DFT results

1. surface reaction SiHF₃_ads → SiF₃_ads + H_ads on NiSi(111), Ni/Si termination: r²SCAN+rVV10//rev-vdW-DF2 (remark: the same calculation in rev-vdW-DF2 missed its lab check) reaction barrier measured from the adsorbed reactant 0.30 eV, transition-state energy referenced to the vapor-phase reactant 0.02 eV
2. the reaction Ni(CH2CHCH2)(Cp)* → Ni(CH2CHCH)(Cp)* + H* on Ni-terminated δ-Ni2Si(100) (axes b < a < c): r²SCAN+rVV10//rev-vdW-DF2 (remark: the same calculation in rev-vdW-DF2 missed its lab check) reaction barrier measured from the adsorbed reactant 0.44 eV, transition-state energy referenced to the vapor-phase reactant -3.12 eV